Computed values

[MS0] C1 Nb3 (space group Pmmn) (remark: doubtful: it includes the strain energy of another functional's geometry): energy of formation = -0.30 eV per atom
[LDA] Ag2 Co1 Cu1 Sn4 (space group P2/m), neutral cobalt antisite on the silver site (next to 2 Co and 6 Sn), 32-atom cell, from the pure elements (remark: doubtful: it includes the strain energy of another functional's geometry): defect formation energy = 0.50 eV
[r2SCAN] Mn2 Ni1 Pt6 (space group Fmmm) (remark: not the ground state): density of states within about 0.4 eV of the Fermi level = 0.743 states/eV per atom, spin polarisation near the Fermi level = 13.51 %, largest spin moment on one atom = 3.994 μB
[HSE12s] (10-10)-oriented As2 Cs5 Cu1 surface (space group R-3m), 5.3 Å film (remark: doubtful: it includes the strain energy of another functional's geometry): surface energy = 0.18 J/m²